Calculated properties

With B2GP-PLYP-D3(BJ)//ωB97X-D3(BJ), we obtain for the gas-phase dissociative ionization e⁻ + Ir(acac)(CO)2 → Ir(acac)(CO)⁺ + CO + 2 e⁻ (acac: acetylacetonato) (remark: not checked against measurements) a 0 K thermochemical limit for the reaction of 10.81 eV.

With rev-vdW-DF2, we obtain for outward diffusion of H at the Al-terminated Al3Ta(110) surface (the most weakly bound atom of an adsorbed layer of 10.0 H atoms/nm² (7 per cell), with the others left on the surface, from its most stable site 2.15 to 5 Å deep to that up to 2.15 Å deep) (remark: not checked against measurements; a lower route may have been missed) an overall barrier height excluding zero-point energy of 0.94 eV, a ZPE-corrected barrier minus uncorrected barrier of -0.02 eV and a ν$_0$(300 °C) of 1e+13 s⁻¹.

With transition-state theory on rev-vdW-DF2//r2SCAN+rVV10 (no better than guessing on published processes), we obtain for the initial uptake of Mo(C6H6)2 with no inhibitor on OH-terminated amorphous WO$_3$ (4.1 groups/nm², a model for natively oxidized W) compared to OH-terminated amorphous SiO$_2$ (4.1 groups/nm²) (precursor at 10 Pa) (remark: this method missed its lab check on sticking probabilities; first steps on ideal surfaces, not a film's selectivity; one patch of a glass that a learned potential made; the limits are for a further step that takes 1 s or no time; the slab has a lower form; this approach missed its lab check on selectivity; uptake on SiO2 may be too low; uptake on oxidised W is rough) a lower bound on log₁₀(r_W,ox/r_SiO$_2$) for oxidized W at 150 °C of 0.8, a lower bound on log₁₀(r_W,ox/r_SiO$_2$) for oxidized W at 250 °C of 0.7, a lower bound on log₁₀(r_W,ox/r_SiO$_2$) for oxidized W at 350 °C of 0.6, a log10 of the oxidized-W/SiO$_2$ uptake rate ratio, upper limit, at 150 °C of 7.9, a log10 of the oxidized-W/SiO$_2$ uptake rate ratio, upper limit, at 250 °C of 6.1 and a log10 of the oxidized-W/SiO$_2$ uptake rate ratio, upper limit, at 350 °C of 7.3.

With PBEsol, we obtain for ZrO$_2$ in the monoclinic P21/c structure with 1.56% O-site vacancies, uncompensated (clamped to the polar phase's (001) plane at 0% biaxial strain, in its own lowest orientation, Zr32O63 cell) (remark: not checked against measurements) a mean static relative permittivity at constant strain of 20.7, a static ε$_{zz}$ at fixed strain, z along the film normal, the long axis along z and the twofold axis normal to z of 16.9, a mean electronic dielectric constant of 5.57, a lowest principal static κ at fixed strain of 16.7, an intermediate principal value of the clamped static dielectric tensor of 22.1 and a largest principal low-frequency dielectric constant, clamped (fixed strain) of 23.4.

With TASK on r2SCAN+rVV10 geometries, we obtain for a capacitor stack at 0 V (film: wurtzite Al$_{0.67}$Sc$_{0.33}$N (0001), both electrodes: Ti-terminated TiB$_2$ (0001)) (8 cation planes thick, ordered alloy with zigzag chains of the rarer cation, AlB2-type TiB2 strained to fit the film, abrupt single-domain model) (remark: not checked against measurements; the electrode is strained by up to 6.8%; sensitive to spin) an E$_⊥$ in the film (normal to the film plane, negative if opposing P) of 7.8 MV/cm.

Calculations on an In monovacancy paired with an interstitial H atom (V$_{In}$–H$_{i}$) in ZB InP (charge -2, C3v symmetry, local vibrational mode: the highest of 3, mainly a stretch of P-H) with r2SCAN yield a harmonic wavenumber ν̃ of 2358 cm⁻¹, a vibrational wavenumber in the harmonic approximation using a cell with 64 sites and a single k point of 2371 cm⁻¹ and a wavenumber ν̃ in the harmonic approximation for ²H on the defect's H site of 1694 cm⁻¹.

With transition-state theory on r2SCAN+rVV10 (no better than guessing on published processes), we obtain for the initial uptake of bis(ethylbenzene)molybdenum after the inhibitor 3-hexyne (100 Pa; a full layer wherever it stays) on bare Mo(110) vs. amorphous Si$_3$N$_4$ (4.3 nm⁻² NH$_2$, 4.3 nm⁻² NH) (precursor at 10 Pa) (remark: this method missed its lab check on sticking probabilities; first steps on ideal surfaces, not a film's selectivity; one patch of a glass that a learned potential made; the slab has a lower form; this approach missed its lab check on selectivity; uptake on Mo(110) is rough; uptake on Si3N4 is rough) a log10 of the uptake rate ratio of Mo(110) to Si$_3$N$_4$ at 150 °C of -0.6, a log10 of the uptake rate ratio of Mo(110) to Si$_3$N$_4$ at 250 °C of -0.3 and a log10 of the uptake rate ratio of Mo(110) to Si$_3$N$_4$ at 350 °C of -0.1.

With transition-state theory on rev-vdW-DF2//r2SCAN+rVV10, we obtain for the reaction GeH4(g) → GeH3* + H* (dissociative adsorption; GeH3 goes to the Ge atom and H to the Si atom) at the two atoms of one dimer (bare Si and bare Ge) on clean, fully strained Si$_{0.75}$Ge$_{0.25}$(001)-2×1, lattice-matched in plane to Si (strain −1.0%) (2.36 nm² cell) (remark: r2SCAN+rVV10 missed its lab check on barriers; one random arrangement of the alloy; other bonds change too) a base-10 logarithm of the per-site rate (s⁻¹, per free site) of barrier crossing from the gas at 1 Torr and 400 °C of 2.9, a base-10 logarithm of the per-site rate (s⁻¹, per free site) of barrier crossing from the gas at 1 Torr and 600 °C of 3.1, a base-10 logarithm of the per-site rate (s⁻¹, per free site) of barrier crossing from the gas at 1 Torr and 800 °C of 3.2, a base-10 logarithm of the per-site rate (s⁻¹, per free site) of barrier crossing from the gas at 1 Torr and 1000 °C of 3.3, a log10 k$_{ads}$→TS (k in s⁻¹) at 400 °C of 9.8 and a log10 k$_{ads}$→TS (k in s⁻¹) at 600 °C of 10.5.

Calculations on an O atom (neighbours Ga at 1.97 Å (which has 5 O), In at 2.06 Å (5 O), Ga at 2.17 Å (5 O), In at 2.22 Å (6 O)) in amorphous InGaZnO$_4$ (a-InGaZnO$_4$) (defect-free, quenched sample 8, 1 eV broadening, energy scale calibrated to ZnO's measured peak) with r2SCAN with a full core hole (remark: such values missed their lab check; a learned potential made the glass) yield an oxygen K-edge photoabsorption onset (defined by σ reaching 0.25 Mb) of 532.09 eV, an O K-edge XAS centroid (528–548 eV) of 538.71 eV, a X-ray absorption peak energy E$_p$ (O K edge, 1st of 3 peaks) of 534.3 eV, an O K-edge photoabsorption peak location (no. 2 of 3) of 537.3 eV and an O K-edge XANES peak position (peak 3 of 3) of 541.7 eV.

Calculations on Ta(NMe2)5 adsorbed on amorphous Al2O3 with 7.2 F per nm² (coverage 0.45 per nm², intact) with r2SCAN+rVV10 (remark: not checked against measurements; partly dissociated, with a bond stretched by over 18%; one small patch, and a learned potential made the glass; the surface is metastable, as it has a lower form; a bond of the surface opens) yield an adsorption energy (negative if bound) of -2.13 eV.

With optB88-vdW//rev-vdW-DF2, we obtain for arsenopyrite-type P$_2$Rh in P2$_1$/c (remark: not checked against measurements) a heat of formation (from solid Rh and black phosphorus) of -0.65 eV atom⁻¹.

Calculations on a Ga atom (bonded to 4 O; 3.24 Å from the defect) at an O vacancy (charge +2; the missing O was bonded to 1 Ga and 3 Zn; nearest metals Zn at 2.0 Å, Zn at 2.3 Å, Zn at 2.5 Å, Ga at 3.2 Å and Ga at 3.2 Å) in Ga-Zn-O in the amorphous phase (Ga:Zn at. ratio 1:1) with r2SCAN (remark: such values missed their lab check; a learned potential made the glass; includes a lasting rearrangement of the glass) yield a C_Q (e²qQ/h) of ⁷¹Ga of 17.9 MHz and a quadrupolar asymmetry of 0.51.